Computed values

1. hydrogenated amorphous silicon, with 10% H (modelled as H12Si108), reaction Si-H + H2O → Si-OH + H2 of one molecule with one Si-H bond, at one 1.5 Å bond picked for a low transition state, with the attacked Si bonded to H at 1.50, Si at 2.30, Si at 2.32 and Si at 2.32 Å, and the leaving H to 1 Si, at the transition state: r²SCAN+rVV10 (remark: a learned potential made the glass) QTAIM charge of the attacked Si center 0.94 e, net Bader charge on the departing H -0.55 e, QTAIM charge of the molecule's O atom -1.36 e, net atomic charge of the transferred H from Bader analysis 0.50 e
2. amorphous porous organosilicate (SiCOH) with a 2:3 molar ratio of methyl groups to silicon (Si₂₇C₁₈O₄₅H₅₄ structural model), reaction Si-O + H2 → Si-H + H-O of one molecule with one Si-O bond, in the product state after cleavage of one typical Si–O bond (length 1.61 Å, Si–O–Si angle 143°, Si center bound to 4 O, departing O to 2 Si): r²SCAN+rVV10 (remark: the glass is a bond-switching model) QTAIM charge of the attacked Si center 3.14 e, net Bader charge on the departing O -1.46 e, Bader effective charge of the attacking H atom from the molecule -0.68 e, net atomic charge of the transferred H from Bader analysis 0.65 e
3. hydrogen-free a-SiOC containing 9 at.% carbon (Si₄₂C₁₀O₆₄ cell), reaction Si-O + HCl → Si-Cl + H-O of one molecule with one Si-O bond, in the reaction product, for a 1.67 Å bond chosen as representative, where the Si under attack was bound to 3 O and 1 C and the departing O to 2 Si at 131° to the bond: r²SCAN+rVV10 (remark: the glass is a bond-switching model) QTAIM charge of the attacked Si center 3.06 e, net Bader charge on the departing O -1.50 e, QTAIM charge of the molecule's Cl atom -0.76 e, net atomic charge of the transferred H from Bader analysis 0.68 e
4. MgSiO₃ glass, reaction Si-O + HF → Si-F + H-O of one molecule with one Si-O bond, at one 1.62 Å bond picked for a low product, with the attacked Si bonded to 4 O, and the leaving O to 1 Si and 2 Mg at angles of 91° and 170° to the bond, in the product: r²SCAN+rVV10 (remark: a learned potential made the glass; other bonds change too; the molecule splits at another bond first) QTAIM charge of the attacked Si center 3.21 e, net Bader charge on the departing O -1.42 e, QTAIM charge of the molecule's F atom -0.91 e, net atomic charge of the transferred H from Bader analysis 0.61 e
5. 7 at.% F-doped silica glass (SiOF) modeled as Si₃₆F₈O₆₈, reaction Si-O + HCl → Si-Cl + H-O of one molecule with one Si-O bond, at one 1.62 Å bond picked for a low product, with the attacked Si bonded to 1 F and 3 O, and the leaving O to 2 Si at an angle of 135° to the bond, at the transition state: r²SCAN+rVV10 (remark: the glass is a bond-switching model) QTAIM charge of the attacked Si center 3.23 e, net Bader charge on the departing O -1.56 e, QTAIM charge of the molecule's Cl atom -0.64 e, net atomic charge of the transferred H from Bader analysis 0.61 e
6. amorphous hydrogenated silicon carbide (a-SiC:H) containing 42 at.% hydrogen (Si₄₀C₄₄H₆₀ model), reaction Si-C + NH3 → Si-NH2 + H-C of one molecule with one Si-C bond, at one 1.88 Å bond picked as typical, with the attacked Si bonded to 4 C, and the leaving C to 2 H and 2 Si at angles of 107°, 108° and 111° to the bond, at the transition state: r²SCAN+rVV10 (remark: the glass is a bond-switching model) QTAIM charge of the attacked Si center 2.72 e, net Bader charge on the departing C -1.12 e, QTAIM charge of the molecule's N atom -1.43 e, net atomic charge of the transferred H from Bader analysis 0.49 e
7. hydrogenated amorphous silicon nitride (SiN:H) with 20% H (modelled as Si44N62H26), reaction Si-N + NH3 → Si-NH2 + H-N of one molecule with one Si-N bond, at one 1.79 Å bond picked for a low transition state and for a low product, with the attacked Si bonded to 1 H and 3 N, and the leaving N to 1 H and 2 Si at angles of 109° and 136° to the bond, with the molecule beside it, before it reacts: r²SCAN+rVV10 (remark: the glass is a bond-switching model) QTAIM charge of the attacked Si center 2.99 e, net Bader charge on the departing N -1.95 e, QTAIM charge of the molecule's N atom -1.25 e, net atomic charge of the transferred H from Bader analysis 0.41 e
8. Si₂N₂O glass, reaction Si-O + H2O → Si-OH + H-O of one molecule with one Si-O bond, single representative site, Si-O length 1.64 Å, attacked Si coordination 1 O + 3 N, leaving O coordination 2 Si, Si-O-Si angle 114 deg, intact molecule beside the bond: r²SCAN+rVV10 (remark: a learned potential made the glass; other bonds change too) QTAIM charge of the attacked Si center 3.14 e, net Bader charge on the departing O -1.64 e, QTAIM charge of the molecule's O atom -1.34 e, net atomic charge of the transferred H from Bader analysis 0.66 e